First-principles data

* orthorhombic TiSi2 (Fddd), bismuth atom occupying a silicon lattice site (Bi_Si), rich limits set by the pure elements or spontaneous vacancies, ignoring other compounds: PBEsol on r²SCAN geometries (remark: not checked against measurements) solution energy (Ti-rich, Bi from bulk Bi) 1.39 eV, solution energy (Si-rich, Bi from bulk Bi) 2.39 eV